Computed values

compound; space group; system; method; result; measured
AlHPRb; P6₃mc, #186; -; HSE06; calculated minimum vertical band gap 3.462 eV; -
Pb₆S₃SeTe₂; C2/m, #12; strained +3.6% in shear between [010] and [100]; HSE06; "calculated minimum vertical band gap 0.894 eV; strain-induced change in total energy 5.818 meV/atom; σ_shear 1.753 GPa"; -
rock-salt barium monotelluride; -; -0.75% (001) biaxial strain; RS-DDH; calculated minimum vertical band gap 2.915 eV; -
wurtz-kesterite Ag₂S₄SiZn; -; -3% [001] uniaxial strain; HSE06; "calculated minimum vertical band gap 3.061 eV; strain-induced change in total energy 3.327 meV/atom; axial stress under uniaxial loading (tensile positive) -1.619 GPa"; unstrained Ag2S4SiZn (monoclinic, Pc): band gap = 3.28 eV (direct)
cesium rubidium chloride Cs₃RbCl₄; Cmmm, #65; -; DD-r²SCANH; calculated minimum vertical band gap 8.404 eV; -
francium thallium niobium sulfide FrTl₂NbS₄; I4̄2m, #121; +0.8% [110] uniaxial strain; r²SCANh; calculated minimum vertical band gap 3.420 eV; -
zinc mercury sulfide ZnHg₃S₄; R3m, #160; -; HSE06; calculated minimum vertical band gap 0.820 eV; -
lithium silver chloride Li₄AgCl₅; R3m, #160; -; HSE12s; calculated minimum vertical band gap 4.399 eV; -
Al₆AsP₂Sb₃; P3m1, #156; using the Ga₆P₂AsSb₃ cell parameters; PBEsol; calculated minimum vertical band gap 0.375 eV; -
B₂CaGa₂O₇; R32, #155; -; DD-RSH-CAM; calculated minimum vertical band gap 8.512 eV; -
CdCu₂Se₃SiTe; Cm, #8; -; HSE06; calculated minimum vertical band gap 1.395 eV; -
calcium zinc gallium nitride CaZn₂Ga₂N₄; Cm, #8; -; GW (G0W0 from r²SCAN); calculated minimum vertical band gap 2.138 eV; -
Ge₂I₆Mg; C2/m, #12; -; LDA; calculated minimum vertical band gap 2.235 eV; -
Ag₃KNa₂PSb; R3m, #160; -; HSE06; "calculated minimum vertical band gap 1.285 eV; hole effective mass m_h* harmonically averaged over directions 0.358 m_e"; -
cadmium aluminum tin oxide CdAl₂SnO₆; P3̄m1, #164; -; HSEsol; calculated minimum vertical band gap 0.445 eV; -
potassium magnesium arsenide KMg₄As₃; P4/mmm, #123; using the KMg₄Sb₃ cell parameters; HSE06; calculated minimum vertical band gap 1.647 eV; -